HSE06 ΔSCF run on monoclinic HfO2(001) film on an amorphous SiO2 substrate, Hf atom (bonded to 6 O at 1.97 to 2.19 Å; 2.7 Å from the defect's centre; 1.7 Å into the monoclinic HfO2 from the interface) at interstitial H (charge +1; 0.2 Å into the monoclinic HfO2 from the interface) in a stack (remark: atoms' shifts narrowly missed their lab check; one small model of the interface; the frozen core made Hf's shifts 21% too large in test molecules) finished: Hf 4f chemical shift relative to the same atom in the absence of the defect = 0.82 eV